Calculated properties

| Crystal | System | Functional | Remark | Final-state contribution to the O 1s core-level shift relative to the substrate peak [eV] |
|---|---|---|---|---|
| hydroxyl-covered wurtzite-type ZnO(0001) bearing 5.6 bridge-bonded OH groups per square nanometer | O atom (in C2H6InO; bonded to H and In, and to Zn of the surface) of the adsorbed product of the step O-InEt2* + H2O → O-InEt(OH)* + C2H6 (earlier: InEt3 binds at O-H and loses Et as C2H6), adsorbed at a surface density of 0.92 × 10¹⁴ per cm² | r2SCAN ΔSCF on r2SCAN+rVV10 geometries | its lab check passed, but had no case like this; the slab has an unscreened polarization field; the product may have lower forms | 1.01 |